PBEsol run on polar orthorhombic ZrO₂ (space group Pca2_1) with 3.12% of the cations replaced by Ge and 3.12% by Sn, fully relaxed, one Zr₃₀GeSnO₆₄ special quasirandom structure (SQS), single-domain, x_1 along the long axis and x_3 along P, with P referenced to fluorite (remark: not checked against measurements) finished: d33 = -2.8 pm/V, d31 = -5.2 pm/V, d32 = -3.0 pm/V, d15 = -5.1 pm/V, d24 = 10.5 pm/V, effective thin-film piezoelectric constant d33,f, clamped in plane, along c = -5.16 pm/V
PBEsol run on NiSi [Pnma], randomly placed Nb atoms on Ni sites, 3.1 per 100 lattice sites, or 6% of the Ni sites finished: N(EF) = 0.33 states/(eV atom)
r²SCAN ΔSCF on r²SCAN+rVV10 geometries run on bare Cu(111) surface, surface Cu atom (bonded to H and 9 Cu; level with the adsorbate-free surface's top heavy atom; one of 3 alike) beside reacted SbH3 (split into H2Sb (on Cu) and H (on Cu)), surface coverage 1.14 nm⁻² (remark: its lab check passed, but had no case like this; other products may be lower) finished: Cu 2p3/2 core-level binding energy relative to EF (calibrated against one experimental peak) = 932.69 eV, Cu 2p3/2 core-level shift with respect to the substrate line = -0.11 eV, Cu 2p3/2 CLS in the initial-state approximation, relative to the substrate peak = -0.16 eV, screening component of the substrate-referenced copper 2p3/2 binding-energy shift = 0.05 eV
r²SCAN run on indium phosphide [F4̄3m], substitutional Mn on the In site at the P-core undissociated 60° dislocation, Burgers vector 1/2⟨110⟩, line along ⟨110⟩, glide plane (111), core structure: glide set, with a 5/7 ring and a single period, one defect per 16.7 Å of line (remark: not checked against measurements) finished: charge transition level ε(0/-1) in the bulk, relative to the VBM = 0.17 eV
binary-encounter-Bethe (BEB) theory on G0W0 levels//ωB97X-D3(BJ) run on gaseous InMe(SMe), name: (methanethiolato)(methyl)indium (remark: this method missed its lab check) finished: σ_max (total electron-impact ionization) = 15.7 Å²
r²SCAN+rVV10 on r²SCAN geometries run on an extra Fe atom in amorphous Si3N4, Fermi level at mid-gap (remark: not checked against measurements; a learned potential made the glass; the guest binds to a flaw of the glass in some cells; charge or spin leaves the guest in some cells; an electronic state is unsure) finished: charge state with the lowest formation energy = 0.00 e
harmonic transition-state theory on r²SCAN+rVV10//rev-vdW-DF2 run on reaction of adsorbed Al(CH₃)₃F with adsorbed WF₅ to form adsorbed Al(CH₃)₂F and W(CH₃)F₅ on W(110) (remark: the same calculation in rev-vdW-DF2 missed its lab check on barriers; a pose with a barely broken bond is lower; a lower path, on which other bonds change too, may exist; the path's real top is probably higher; a lower minimum lies just before the saddle; only an estimate, as no saddle converged; further bonds break past the saddle) finished: log10 of the site-normalized forward rate constant in s⁻¹ at unit coverages, 200 °C = 5.2, log10 of the site-normalized forward rate constant in s⁻¹ at unit coverages, 300 °C = 6.6, log10 of the site-normalized forward rate constant in s⁻¹ at unit coverages, 400 °C = 7.5
HSE06 run on alpha-alumina [R3̄c], Tc-on-Al substitution, charge +2, spin 1, about C1 symmetry, nucleus: O with 1 Tc at 1.85 Å and 3 Al at 1.90 to 2.12 Å, 1.85 Å from the atom with the most spin finished: Fermi contact hyperfine coupling a_iso of ¹⁷O = -0.20 MHz, ¹⁷O anisotropic HFCC A_aniso (A∥ = A_iso + 2A_aniso) = -7.11 MHz, ¹⁷O quadrupole coupling constant = -2.61 MHz, ηQ = 0.48, atomic spin population (Voronoi partitioning) = 0.058 electrons, PAW-sphere p spin population of the atom = 0.025 electrons
HSE06 on r²SCAN geometries run on amorphous gallium-zinc oxide (2:1 Ga:Zn), Ga atom (bonded to 4 O; 3.28 Å from the defect) at interstitial H (charge +1; as a hydroxyl; nearest metals Ga at 2.4 Å, Zn at 2.4 Å, Ga at 2.6 Å, Ga at 3.1 Å and Ga at 3.3 Å) (remark: such values missed their lab check; a learned potential made the glass) finished: quadrupole interaction constant C_Q of the ⁷¹Ga nucleus = -9.1 MHz
r²SCAN run on MgZnO2 (Pmc21) with Al on 12.5% of the Mg sites (2.6×10²¹ cm⁻³), ordered alloy, periodic array of neutral dopants, at the undoped r2SCAN lattice, site symmetry m (remark: not checked against measurements) finished: mean radius R1 of the first coordination shell of Al = 1.794 Å, minimum nearest-neighbour distance of Al = 1.792 Å, maximum Al–ligand bond length = 1.796 Å, magnitude of the Al off-centring from the lattice site = 0.02 Å, avg. NN bond length of the replaced host atom (undoped) = 1.964 Å
r²SCAN+rVV10//rev-vdW-DF2 run on CCHCO(a) → CHC(a) + CO(a) on the iridium (100) surface (remark: the same calculation in rev-vdW-DF2 missed its lab check) finished: activation energy (Ea) relative to the adsorbed reactant state = 0.19 eV
r²SCAN on HSE06 geometries run on diamond cubic silicon [Fd3̄m], Pt on a lattice site paired with Sb on a lattice site, charge 0, spin 1/2, about Cs symmetry, nucleus: Si with 1 Pt at 2.33 Å and 3 Si at 2.33 to 2.36 Å, 2.33 Å from the atom with the most spin finished: atomic spin population (Voronoi partitioning) = 0.210 electrons
r²SCAN run on rutile titanium dioxide [P4₂/mnm], Mg-on-Ti substitution paired with an O monovacancy, charge state 0 (remark: such values missed their lab check) finished: initial-state shift in O 1s core-electron binding energy (ΔCEBE) from its perfect-crystal value, for a single atom 2.0 Å from the defect center = -0.22 eV, O 1s binding-energy shift from the defect-free crystal in the initial-state approximation (average of 2 atoms 2.2 Å from the defect center) = -0.20 eV, initial-state shift in O 1s core-electron binding energy (ΔCEBE) from its perfect-crystal value, for a single atom 2.3 Å from the defect center = -0.27 eV, initial-state O 1s core-level shift (CLS, binding-energy scale) from the perfect lattice for one atom in the shell 3.0 Å from the defect center, ranked 3rd of the shell's 3 site classes by decreasing value = -0.33 eV, initial-state chemical shift of the oxygen 1s binding energy with respect to the defect-free host, averaged over 3 atoms 3.0 Å from the defect centre (2nd of 3 environments at that distance in descending order of value) = 0.01 eV, initial-state O 1s core-level binding-energy shift relative to the perfect crystal (single atom 3.0 Å from the defect center, highest value among 3 inequivalent sites at that distance) = 0.05 eV
r²SCAN+rVV10 + SOC run on P on Se's site beside P on Se's site in the same plane in free-standing monolayer 2H-WSe2 (remark: a carrier spreads over the cell; such values missed their lab check) finished: E(0/−1) - E_VBM = 0.32 eV, E_CBM - E(0/−1) = 1.09 eV, (0/-1) charge transition level relative to the vacuum level = -4.77 eV
PBE0-D3(BJ)/SMD//B3LYP-D4 with no outer waters run on aqueous conversion of [Sn(C6H6O7)(H2O)] (distorted seesaw, singlet, ligand bound by 1 alcohol OH and 2 carboxyl O, protonated at carboxyl O and coordinated alcohol O) to [Sn(C6H6O7)(H2O)] (seesaw, singlet, ligand bound by 1 alcohol O and 2 carboxyl O, protonated at carboxyl O ×2), ligand, in any protonation state: citrate (remark: not checked against measurements) finished: change in standard Gibbs free energy at 25 °C = -3.6 kJ mol⁻¹
DD-PBE0 on r²SCAN geometries run on extra tin atom in organosilicate glass (SiCOH) in which every Si bears one methyl group, charge state q = 0, arithmetic mean over cells (remark: not checked against measurements; the glass is a bond-switching model; a lower path may be missing) finished: migration barrier over 10 Å from the lowest-energy site = 2.46 eV
optB88-vdW//rev-vdW-DF2 run on SiH₃SiH₂(ads) on Rh(211) with an initial acetylacetonate coverage of 1.7 per nm², 1.78 nm² cell, acac: acetylacetonate (remark: the same calculation in rev-vdW-DF2 missed its lab check on clean surfaces; an adsorbed state may be short-lived; the clean surface was searched harder than the layer; the clean surface's cell may differ in width) finished: ΔΔE_ads vs. clean surface (positive = weaker binding) = 0.87 eV
HSE06 on r²SCAN geometries run on a-InGaZnO (In:Ga:Zn = 3:1:1), O atom (bonded to 2 In and 1 Zn at 1.84 to 2.04 Å), quenched structure 8, no defects (remark: such values missed their lab check; a learned potential made the glass) finished: C_Q(¹⁷O) = 5.69 MHz
r²SCAN ΔSCF on r²SCAN+rVV10 geometries run on α-cristobalite SiO2(101) with 4.9 single silanols per nm², Mo atom (in a molecule with no bond to the surface; bonded to 4 N) of intact adsorbed Mo(NMe2)4, coverage 0.61 per nm² (remark: not checked against measurements; less sure for a transition metal in a compound) finished: core-level Mo 3d5/2 binding-energy shift (relative to Mo bonded to 4 N in gaseous Mo(NMe2)4) = 0.22 eV, initial-state part of the Mo 3d5/2 shift (relative to Mo bonded to 4 N in gaseous Mo(NMe2)4) = 0.76 eV, final-state (screening) part of the Mo 3d5/2 shift (relative to Mo bonded to 4 N in gaseous Mo(NMe2)4) = -0.54 eV
HSE06 on r²SCAN geometries run on amorphous In-Zn oxide (In:Zn = 5:1), O atom (bonded to 2 In and 1 Zn at 1.96 to 2.16 Å), defect-free, quenched sample 4 (remark: such values missed their lab check; a learned potential made the glass) finished: C_Q(¹⁷O) = -4.30 MHz
PBEsol on HSE06 geometries run on beta-Ga2O3 [C2/m], Au on Ga's site, charge +1, spin 1/2, on the Ga site with 6 O at a mean 2.00 Å, about C1 symmetry, nucleus: Au with 6 O at 1.99 to 2.25 Å, part of the defect and with the most spin (remark: transition-metal guests' couplings missed their lab check; the orbital term is left out, and may be large) finished: A_iso(¹⁹⁷Au) = -31.0 MHz, b(¹⁹⁷Au) (A∥ = A_iso + 2b) = 17.3 MHz
PBEsol run on cell of 16 CaO formula units in the NaCl structure with 4 Ba substituting for Ca, single SQS, zero stress, space group P1, pseudocubic axes with a ≤ b ≤ c (remark: not checked against measurements) finished: cell length a = 4.922 Å, cell length b = 4.974 Å, unit-cell dimension c = 5.021 Å, formula-unit volume = 30.73 Å³, maximum deviation of the cell angles from 90° = 0.8 °
HISS run on interstitial oxygen near the interface between amorphous HfO₂ and the underlying amorphous In₂O₃, at a depth of 5.0 Å in amorphous In₂O₃ from interface 2, bonded to 2 In + 1 O for q = +2 and to 3 In for q = -2 (remark: one site in one model; includes a wider rearrangement of the stack; the defect moves or rebonds away from this site; not converged with the cell's size; its depth differs with its charge; the same calculation in HSE06 missed its lab check) finished: effective U for charge state +1 = -1.31 eV, effective U for charge state 0 = 2.02 eV
HSE06 run on monoclinic hafnium oxide [P2₁/c], Si-on-Hf substitution paired with a Si-on-Hf substitution, N↑ − N↓ equivalent to 0 μB at q = 0 and 1 μB at q = -1 (remark: one charge is never the lowest (negative U)) finished: E(0/−1) - E_VBM = 4.90 eV, E_CBM - E(0/−1) = 0.82 eV
HSE06 run on wurtzite beryllium oxide [P6₃mc], B-on-O substitution, charge state -3 finished: smallest eigenvalue of the on-site force-constant matrix of B = 27.6 eV/Å², intermediate principal on-site spring constant k_mid of boron = 35.4 eV/Å², B self-force constant along the stiffest principal axis = 35.4 eV/Å²
PBEsol on r²SCAN geometries run on niobium carbide [Fm3̄m], vacancy-assisted Be migration, substitutional on the C site, paired with V_C (remark: not checked against measurements; the ideal crystal is unstable in this method; sensitive to the numerical settings; activation energies built on it missed their lab check) finished: migration barrier in all three dimensions = 2.36 eV, peak energy of the highest impurity–vacancy exchange step, measured from the most strongly bound impurity–vacancy pair = 2.13 eV
HISS run on MgO [Fm-3m], Hf on Mg's site, net spin 0 μB at charge +2 and 1 μB at charge +1 (remark: such values missed their lab check) finished: energy released on relaxing charge state +2 from the equilibrium geometry of charge state +1 to its own = 1.36 eV, Huang–Rhys factor S for relaxation in charge state +2 from the geometry of charge state +1 = 16, effective phonon energy ħΩ in charge state +2, along the +2/+1 configuration coordinate = 81 meV, energy released on relaxing charge state +1 from the equilibrium geometry of charge state +2 to its own = 1.36 eV, Huang–Rhys factor S for relaxation in charge state +1 from the geometry of charge state +2 = 17, effective phonon energy ħΩ in charge state +1, along the +2/+1 configuration coordinate = 78 meV
r²SCAN run on divanadium nitride [P3̄1m], Sn-on-vanadium substitution (remark: not checked against measurements) finished: defect formation energy of dissolved Sn, chemical potentials fixed by bulk Sn and bulk V = 4.44 eV
r²SCAN run on Y,P co-doped antipolar orthorhombic Pbca Hf₀.₅Zr₀.₅O₂ with 6.25% Y and 6.25% P on the cation sites, stress-free, Hf₁₄Zr₁₄Y₂P₂O₆₄ SQS supercell, one configuration (remark: not checked against measurements) finished: minimum pseudocubic lattice parameter = 5.085 Å, intermediate edge length of the pseudocubic cell = 5.109 Å, longest pseudocubic lattice parameter = 5.248 Å
r²SCAN run on amorphous indium-gallium oxide (1:1 In:Ga), O atom (bonded to 2 In and 1 Ga; 3.68 Å from the defect) at an O vacancy with one H 3.0 Å away (charge +1; as H on metal; the missing O was bonded to 2 In and 2 Ga; the metals nearest to the vacant site are In at 2.2 Å, Ga at 2.4 Å, Ga at 2.4 Å, In at 2.8 Å and Ga at 3.4 Å) (remark: not checked against measurements; a learned potential made the glass; without the cell's charged background, about 0.2 eV higher per unit of positive charge; with the core hole its sign may differ) finished: initial-state chemical shift of the O 1s binding energy from its mean in the defect-free film = -0.29 eV, O 1s binding energy shift without final-state effects, relative to the same atom in the absence of the defect = -0.07 eV
LC-ωPBE-D3(BJ)/SMD//B3LYP-D4 run on solution-phase oxidation of the Ge-Ge linkage of Ge(GeH₃)₂(OH)-GeH₃ (a molecular cluster representing germanium) by H₂O₂ together with NH₃ in water, alternative pathway (not the lowest found), one-step oxidation, +3 explicit H2O, 1 M etchant preassociated (remark: this method missed its lab check; ωB97M-V's barriers for Ge and SiGe are far above those from measured etch rates) finished: overall free-energy barrier ΔG‡ (25 °C, largest climb from the reactants or any earlier minimum) = 132.7 kJ mol⁻¹
ωB97M-V//r²SCAN+rVV10 run on diamond(100)(2×1) with each dimer atom capped by one H, etch step (*C)2(*CH)CH + H(g) → (*C)2CH2 + *CH• (H• breaking the C-C dimer bond), lateral cell area of 1.01 nm² (remark: not checked against measurements; its electronic state is in doubt) finished: adsorption energy before reaction (negative if bound) = 0.06 eV